| formula | symmetry | method | mean distance from Ca to its 4 nearest neighbours [Å] |
|---|---|---|---|
| Ca$_3$MgSe$_4$ | Imm2, no. 44 | DFT-r2SCAN | 2.869 |